Calculated properties

[r²SCAN+U] K3U4O12 (space group P4mm): density = 6.71 g/cm³, energy above competing phases = 30 meV/atom